DFT results

formula, symmetry, system, functional, remark, Seebeck coefficient S at T = 600 K and doping concentration 1e+18 cm⁻³ [uV/K], Seebeck coefficient S at T = 600 K and doping concentration 1e+19 cm⁻³ [uV/K], Seebeck coefficient S at T = 600 K and doping concentration 1e+20 cm⁻³ [uV/K], Seebeck coefficient S at T = 600 K and doping concentration 1e+21 cm⁻³ [uV/K]
YLa3O6, R-3, CB electrons, r2SCAN + spin-orbit coupling, -, -521, -325, -146, -31
paraelectric LiNbO3, R-3c, holes, r2SCAN + spin-orbit coupling, -, 847, 649, 452, 260
aluminium arsenite (AlAsO3), R-3, CB electrons, HSE06 + spin-orbit coupling, -, -751, -552, -354, -158
BiRhTeO6, P-31c, electrons, r2SCAN + spin-orbit coupling, "The undoped crystal's own electrons and holes change the coefficient by 10 μV/K or more up to 10¹⁸ per cm³ at 900 K, and the second set's often at heavier doping and lower temperature too. Those values hang on the gap, and on giving electrons and holes the same relaxation time. r2SCAN usually makes a gap too narrow. HSE06 gives these bands a gap of 2.36 eV", -674, -476, -282, -107
HfLa2SrO6, R3, CB electrons, r2SCAN + spin-orbit coupling, -, -561, -366, -190, -95
Bi2GeO5, C2/c, holes in the valence band, HSE06 + spin-orbit coupling, "The holes are so heavy that they may hop rather than move in bands, which the calculation assumes", 793, 594, 396, 195
AgLaSrSeS2, Cmcm, holes in the valence band, r2SCAN + spin-orbit coupling, -, 682, 485, 292, 122
Bi3O5, P-1, holes in the valence band, r2SCAN + spin-orbit coupling, "The undoped crystal's own electrons and holes change the coefficient by 10 μV/K or more up to 10¹⁸ per cm³ at 900 K, and the second set's often at heavier doping and lower temperature too. Those values hang on the gap, and on giving electrons and holes the same relaxation time. r2SCAN usually makes a gap too narrow. HSE06 gives these bands a gap of 2.10 eV", 734, 536, 338, 140